First-principles data

## LaRuFeP2 (I-4m2, tetragonal)
DFT (r2SCAN) results
E_form: -0.98 eV atom⁻¹

## Sr3Ca5 (R-3m)
DFT (r2SCAN) results
E_form: 0.02 eV atom⁻¹

## Mg2Sc3Cu (P4/mmm, tetragonal)
OFR2 results
remark: doubtful: it includes the strain energy of another functional's geometry
E_form: -0.11 eV atom⁻¹

## Ag8Al3Ga (Cm, monoclinic)
DFT-PBEsol results
E_form: -0.08 eV atom⁻¹

## VPd2NiGe2 (P21/m, monoclinic)
DFT-PBEsol results
E_form: -0.38 eV atom⁻¹

## SnHg3Se4 (Pmn21)
SevenNet-0 (machine-learned potential) results
E_form: -0.23 eV atom⁻¹

## Hf4NbMoC5N (P1, triclinic)
DFT-PBEsol results
E_form: -0.76 eV atom⁻¹

## ZrNb2VN4 (Imm2, orthorhombic)
DFT (r2SCAN) results
E_form: -1.39 eV atom⁻¹

## LaB2C2 (P4/mbm, tetragonal)
PET-OMat-S (machine-learned potential) results
E_form: -0.49 eV atom⁻¹

## Au3CuIn (Pmmn, orthorhombic)
r2SCAN+SOC results
E_form: -0.10 eV atom⁻¹

## half-Heusler TaCoSn
hybrid DFT (HSE06) results
remark: doubtful: it includes the strain energy of another functional's geometry
E_form: -0.17 eV atom⁻¹

## Hf3ZrO (Pm-3m, cubic)
DFT (LDA) results
E_form: -1.25 eV atom⁻¹